Task: estimate the DFT (r2SCAN) result for Ba2AgAu4Sb3 (P-4m2) (+1.5% uniaxial strain along [110]).
Answer: D(E) averaged from about 0.2 eV below to about 0.2 eV above E_F 0.268 states/eV per atom, strain energy per atom 0.600 meV atom⁻¹ and applied uniaxial stress (σ > 0 for tension) 0.567 GPa

Q: What does HSE06+D3(BJ) give for 1T-TiSe2 (P-3m1) (-0.75% uniaxial strain along [11-20])?
A: The D(E) averaged from about 0.2 eV below to about 0.2 eV above E_F is 0.097 states/eV per atom.

Q: What does N12-SX give for TaNbSe (P4mm) (cell parameters taken from TaNbS)?
A: The D(E) averaged from about 0.2 eV below to about 0.2 eV above E_F is 0.351 states/eV per atom.

Q: What does SCAN+rVV10 give for Ni2CuIn (P4/mmm)?
A: The D(E) averaged from about 0.2 eV below to about 0.2 eV above E_F is 0.337 states/eV per atom.

Task: estimate the HSE12s result for NpMn2Ge2 (I4/mmm) (remark: not the ground state).
Answer: D(E) averaged from about 0.2 eV below to about 0.2 eV above E_F 0.279 states/eV per atom, spin polarisation in the vicinity of the Fermi level -4.39 % and maximum local spin moment 4.288 μB

Q: What does DFT (r2SCAN) give for In2Al2NAs3 (Amm2) (applied [100]–[001] shear of +4.5%) (remark: doubtful: the average over energy may be far from the value at the Fermi level itself, and can even change the other way)?
A: The D(E) averaged from about 0.2 eV below to about 0.2 eV above E_F is 0.104 states/eV per atom.

Q: What does vdW-DF3-opt1 give for TiNb3CN3 (P3m1)?
A: The D(E) averaged from about 0.2 eV below to about 0.2 eV above E_F is 0.441 states/eV per atom.

Task: estimate the DFT (PBEsol) result for NbAu2 (P6/mmm) (biaxially strained by -3% in the (11-20) plane).
Answer: D(E) averaged from about 0.2 eV below to about 0.2 eV above E_F 0.308 states/eV per atom, strain energy per atom 41.43 meV atom⁻¹ and mean in-plane stress σ_∥ (positive = tensile) -14.24 GPa

Q: What does BEEF-vdW give for MnFe2Si3 (Cmmm) (cell parameters taken from MnFe2Ge3)?
A: The D(E) averaged from about 0.2 eV below to about 0.2 eV above E_F is 0.627 states/eV per atom, the spin polarisation in the vicinity of the Fermi level is -53.58 % and the maximum local spin moment is 1.966 μB.

Q: What does hybrid DFT (HSE06) give for TiWAs (P-62m)?
A: The D(E) averaged from about 0.2 eV below to about 0.2 eV above E_F is 0.228 states/eV per atom.

Task: estimate the hybrid DFT (HSE06) result for MgAu5Ag2 (I4/mmm).
Answer: D(E) averaged from about 0.2 eV below to about 0.2 eV above E_F 0.218 states/eV per atom

Q: What does HSE12s give for ReAu3Cu (C2/c) (biaxially strained by -1% in the (100) plane)?
A: The D(E) averaged from about 0.2 eV below to about 0.2 eV above E_F is 0.270 states/eV per atom, the spin polarisation in the vicinity of the Fermi level is 12.83 % and the maximum local spin moment is 2.392 μB.

Task: estimate the DFT (PBEsol) result for La4Ir3Zn (Pmm2).
Answer: D(E) averaged from about 0.2 eV below to about 0.2 eV above E_F 0.645 states/eV per atom

Task: estimate the r2SCAN+D3(BJ)-ATM result for Ca6Tl2O (Fm-3m).
Answer: D(E) averaged from about 0.2 eV below to about 0.2 eV above E_F 1.000 states/eV per atom

Task: estimate the DFT (PBEsol) result for Y3Te2S2 (C2/m).
Answer: D(E) averaged from about 0.2 eV below to about 0.2 eV above E_F 0.384 states/eV per atom

Q: What does hybrid DFT (HSE06) give for ScRhGe (P-62m)?
A: The D(E) averaged from about 0.2 eV below to about 0.2 eV above E_F is 0.250 states/eV per atom.